Simulation summary

When the tetragonal Al4Cu3Co(001) surface (No. 123) (half a layer of Cu termination above Al, Cu, Al and Co) is calculated with r2SCAN, the tensile surface stress averaged over directions is 1.1 N/m.
When the orthorhombic Ni2MgO3(103) surface (No. 71) (Ni2MgO3 termination above Ni2MgO3) is calculated with r²SCAN+U, the outer atoms move out from slab middle (Ni) is -0.04 Å, the outer atoms move out from slab middle (O) is 0.00 Å and the outer atoms move out from slab middle (Mg) is -0.03 Å.